PBE0-D3(BJ)/SMD//B3LYP-D4 predicts that H2F3⁻ attack in water that opens the Si(OH)2O(SiH2O) ring (a cluster mimicking strained SiO2) at the Si–O bond of Si(OH)2-O (3 further explicit waters, etchant at 1 mol/L, associative path) (remark: this method missed its lab check; the change with temperature is unreliable) has a log10 of the Eyring rate per bond in s⁻¹ (80 °C, 1 mol/L of etchant) of 7.5.